| formula | space group | method | result |
|---|---|---|---|
| Ta₁₂V | R-3m, #166 | r²SCAN | ω_p 2.77 eV; root-mean-square Fermi velocity 2.68 ×10⁵ m/s; figure of merit ρ_0λ 20.6 ×10⁻¹⁶ Ω m²; lowest Drude plasma frequency 2.46 eV; highest plasma frequency ω_p in any direction 2.91 eV; resistivity scaling figure of merit ρλ for the best axis 19.2 ×10⁻¹⁶ Ω m² |
| EuPdPt | Imma, #74 | r²SCAN | Eu 5d electron count per atom (filled states) 1.6; Eu 5d-band center vs. E_F (occupied states) -3.10 eV; Eu 4f electron count per atom (filled states) 6.8; Eu 4f-band center vs. E_F (occupied states) -0.31 eV; Pd 4d electron count per atom (filled states) 9.3; Pd 4d-band center vs. E_F (occupied states) -3.00 eV |
| Ba₂PtCu | P2₁/m, #11 | r²SCAN | ρ × λ (worst axis) 30.1 ×10⁻¹⁶ Ω m² |
| Rb4YAc3S8 | R-3m | r2SCAN+rVV10 | d_NN(Y–S) 2.83 angstrom; d_NN(Ac–S) 2.98 angstrom; d_NN(Rb–S) 3.34 angstrom |
| Cr₃Nb₆O₁₁ | P-3m1, #164 | r2SCAN+U | average Cr Bader charge 1.59 e; average Nb Bader charge 1.63 e; average O Bader charge -1.32 e |
| W₂PdPt₈ | C2/m, #12 | r²SCAN | CIELAB lightness L* 85; CIELAB red-green coordinate a* 1; b* coordinate in CIELAB colour space 2; CIELAB chroma C* 2 |
| Hf₄MnSb₂ | I4/mcm, #140 | r²SCAN | shear modulus G 54.3 GPa; Young's modulus 135 GPa; Poisson's ratio ν 0.25; theoretical density 10.8 g/cm³; bulk modulus −V(∂P/∂V) 88.5 GPa; universal anisotropy factor A_U 0.26 |
| Nd3Os4Ge13 | Pm-3n | r²SCAN | mean Bader atomic volume of neodymium 18.8 Å3; mean Bader atomic volume of osmium 20.4 Å3; mean Bader atomic volume of germanium 18.6 Å3 |
| Ba₂Zn₄InSi₃ | P-4m2, #115 | r²SCAN | ρ × λ (worst axis) 156 ×10⁻¹⁶ Ω m² |
| HoPtSn | P-62m, #189 | r²SCAN | bulk modulus B 123 GPa |
| ZrTi₂In₅ | I4/mmm, #139 | r²SCAN | bulk modulus B 92 GPa |
| ordered Na₀.₅Li₀.₅PbCl₃ | R3, #146 | r2SCAN+rVV10 | Li quadrupolar coupling constant C_Q (absolute value) 0.019 MHz; highest ν_NQR(Li) 0.009 MHz |
| RbAg₂AsCl₈ | P-1, #2 | HSE | calculated energy gap 0.2 eV |
| Hf₃ZnAl₃ | C2/m, #12 | r²SCAN | volume 18 A^3/atom |
| SrLaAgS₃ | C2/m, #12 | r2SCAN+rVV10 | shear modulus G 27.5 GPa; Young's modulus 71.4 GPa; Poisson's ratio ν 0.30; theoretical density 4.81 g/cm³; bulk modulus −V(∂P/∂V) 58.1 GPa; universal anisotropy factor A_U 0.31 |
| Sc₃HfZr₄N₈ | R-3m, #166 | r²SCAN | Sc 3d electron count per atom (filled states) 1.5; Sc 3d-band center vs. E_F (occupied states) -4.10 eV; Hf 5d electron count per atom (filled states) 2.3; Hf 5d-band center vs. E_F (occupied states) -4.70 eV; Zr 4d electron count per atom (filled states) 2.4; Zr 4d-band center vs. E_F (occupied states) -4.32 eV |